Within HSE06+D3(BJ), MgCd<sub>2</sub>Zn<sub>3</sub>O<sub>6</sub> [R3] (remark: doubtful: it includes the strain energy of another functional's geometry) is found to have a mixing energy relative to MgZnO<sub>2</sub> and CdZnO<sub>2</sub> in the P3m1 structure of -5.282 meV atom⁻¹.